Calculated properties

[RPBE on rescaled PBEsol geometries] Co (cobalt) (space group P6₃/mmc, #194), (0001) cleavage through a layer of substitutional Bi on Co sites, 1 Bi per 4 primitive in-plane unit cells (planar density 4.78 × 10¹⁴ cm⁻²), electrically neutral cell, fracture plane between layers initially 1.98 Å apart (remark: the same calculation in PBEsol missed its lab check): relaxed ΔW_sep per Bi atom (bulk-to-surface E_seg, negative if embrittling) = -3.64 eV, relaxed (W_sep − W_sep,pure)/W_sep,pure = -69.9 %